DFT results

With r2SCAN, we obtain for orthorhombic Lu6Zn4CdSi (space group Cmmm, no. 65) (fixed Sc6Zn4CdSi cell) a bulk modulus of 116 GPa.
With HSE06, we obtain for TlInF6 (space group R-3) a bulk modulus of 14 GPa.
Calculations on Mn2IrNi3Ga2 (space group P-4m2) with SevenNet-l3i5 (machine-learned potential) yield a bulk modulus of 142 GPa.
Calculations on monoclinic Ga3Al2P4Sb (space group Cm, no. 8) with PET-OMat-S (machine-learned potential) yield a bulk modulus of 69 GPa.
With PET-OMat-S (machine-learned potential), we obtain for HfTa2Ir3Zn6 (space group Cmm2) a bulk modulus of 133 GPa.
With PET-OMat-S (machine-learned potential), we obtain for orthorhombic Ti3WAlCo (space group Amm2, no. 38) a bulk modulus of 139 GPa.
With r2SCAN, we obtain for trigonal Sr3Al3Si2VO14 (space group P321, no. 150) a bulk modulus of 113 GPa.
With PET-OMat-S (machine-learned potential), we obtain for SnSi7C2Ge6 (space group R3m) a bulk modulus of 80 GPa.